First-principles data

Task: estimate the LDA result for C20H17ClN2O4 [P1] (under an applied pressure of 3 GPa) (remark: doubtful).
Answer: harmonic average of the effective mass of holes over crystal directions 2.417 m0

Task: estimate the r2SCAN+D3(BJ) result for Si2H2Cl4 [P2_1/c] (remark: doubtful).
Answer: harmonic average of the effective mass of holes over crystal directions 5.833 m0

Q: What does r2SCAN give for Cu2MnI4 [Fmm2] (on the lattice of Cu2CoI4)?
A: The harmonic average of the effective mass of holes over crystal directions is 0.773 m0 and the largest on-site spin moment is 4.385 μB.

Task: estimate the PBEsol result for Ti2N2O [P-3m1] (remark: doubtful: the gap is so narrow that the bands may be inverted).
Answer: harmonic average of the effective mass of holes over crystal directions 0.229 m0

Task: estimate the r2SCAN result for BaAl2S4 [I422] (remark: doubtful).
Answer: harmonic average of the effective mass of holes over crystal directions 1.800 m0

Task: estimate the TM result for SrMg2O3 [Immm].
Answer: harmonic average of the effective mass of holes over crystal directions 0.883 m0

Q: What does MGGAC give for moganite (SiO2) [C2/c] (uniaxial ε_[100] = +3%, ε⊥ = 0) (remark: doubtful)?
A: The harmonic average of the effective mass of holes over crystal directions is 3.602 m0.

Q: What does TM give for BiTlF6 [R-3]?
A: The harmonic average of the effective mass of holes over crystal directions is 1.344 m0.

Q: What does r2SCAN give for SnPbGe4Si10 [Amm2] (+1.5% (010) biaxial strain)?
A: The harmonic average of the effective mass of holes over crystal directions is 0.151 m0, the elastic strain energy is 5.537 meV per atom and the mean biaxial stress (tension positive) is 2.642 GPa.

Task: estimate the HLE17 result for Si2SSe3 [C2/m] (C2/m chemical order, 50% hetero-pairs) (remark: doubtful).
Answer: harmonic average of the effective mass of holes over crystal directions 2.212 m0

Task: estimate the rVV10 result for C10H12As2O8S2 [P-1] (remark: doubtful).
Answer: harmonic average of the effective mass of holes over crystal directions 1.907 m0

Q: What does r2SCAN give for monoclinic ScOF [P2_1/c] (+2% (001) biaxial strain, out-of-plane dimension fixed) (remark: doubtful)?
A: The harmonic average of the effective mass of holes over crystal directions is 1.601 m0 and the elastic strain energy is 9.340 meV per atom.